compound	symmetry	functional	result
Ni$_{2}$RhCa$_{2}$	Immm, no. 71	PBEsol	compression modulus 86 GPa
Ag2Ga2S3Se	R3m	rVV10	E$_{form}$ -0.17 eV atom⁻¹